[PBE0-D3(BJ)] gas-phase reaction Zr(SiH3)Cl3 → Zr(SiH3)Cl2 + Cl: Zr-Cl distance to the leaving ligand in the reactant = 2.315 Å, total Wiberg-Mayer bond order to the leaving ligand = 1.07, relaxed force constant of the bond that breaks = 245 N/m, Bader charge on the leaving ligand in the reactant = -0.60 e, electronic dissociation energy to unrelaxed fragments = 515 kJ/mol